Simulation summary

RPBE-D3//r²SCAN+rVV10 run on SiHMe3 adsorbed on fluorinated monoclinic HfO2(-111), with 18.3 F per nm², adsorbed as the whole molecule, 0.76 per square nanometre (remark: not checked against measurements; the surface is metastable, as it has a lower form; a bond of the surface opens) finished: adsorption energy (negative if bound) = -0.66 eV
r²SCAN+rVV10 run on WOF4 adsorbed on hydroxylated α-Al2O3(0001), with 15.3 bridging OH per nm², coverage 0.73 per nm², intact (remark: not checked against measurements) finished: adsorption energy (negative if bound) = -1.43 eV